Simulation summary

Zr2Ir (space group I4/mcm), (001)-plane biaxial strain: +1%, cell clamped out of plane
functional: r2SCAN
⟨dNN⟩: 2.824 Å
shortest center-to-vertex distance in the Zr coordination polyhedron: 2.824 Å
d_max from Zr to its first coordination shell: 3.694 Å